Computed values

- BiSbTe₃ (space group P2/m): PBE+D3(BJ) mean spacing of the layers 9.989 Å
- ordered GaTe₀.₂₅Se₀.₅S₀.₂₅ (space group P2/m): PBE+D3(BJ) mean spacing of the layers 8.032 Å
- Hf₂Se₄Te₂Zr (space group C2/m): PBE+D3(BJ) mean spacing of the layers 6.307 Å
- W2SeTe3 (space group Pm): PBE+D3(BJ) mean spacing of the layers 6.761 Å
- Ge4SSeTe2 (space group P21/m): rev-vdW-DF2 mean spacing of the layers 11.66 Å
- GeSSe (space group P2/m): PBE+D3(BJ) mean spacing of the layers 5.880 Å
- Ge₅P₆Si (space group Cm): PBE+D3(BJ) mean spacing of the layers 5.997 Å
- GaInNSb (space group Cm): rVV10 mean spacing of the layers 8.747 Å